With HSE06 on r2SCAN geometries, we obtain for a Zn atom (bonded to 4 O; 2.98 Å from the defect) at interstitial H (charge -1; as a hydroxyl; nearest metals Zn at 2.4 Å, Zn at 2.5 Å, Zn at 2.6 Å, Zn at 2.6 Å and Zn at 2.8 Å) in amorphous Ga-Zn mixed oxide with a molar Ga-to-Zn ratio of 1:5 (remark: such values missed their lab check; a learned potential made the glass; it may ionize in a larger cell; metals trap two of the electrons, and in HSE06 such forms are almost never as stable as charge +1; includes a lasting rearrangement of the glass) a ⁶⁷Zn quadrupole coupling constant (C_Q) of 20.4 MHz.
With r²SCAN, we obtain for a Zn atom (bonded to 4 O; 3.57 Å from the defect) at an O vacancy holding one H (charge -1; as H on metal; the missing O was bonded to 2 In and 1 Zn; nearest metals In at 1.7 Å, Zn at 1.8 Å, In at 2.6 Å, Zn at 2.8 Å and In at 3.0 Å) in amorphous In-Zn mixed oxide with a molar In-to-Zn ratio of 1:5 (remark: such values missed their lab check; a learned potential made the glass; it may ionize in a larger cell; metals trap two of the electrons, and in HSE06 such forms are almost never as stable as charge +1) a ⁶⁷Zn quadrupole coupling constant (C_Q) of 12.5 MHz and a quadrupole asymmetry parameter η of 0.59.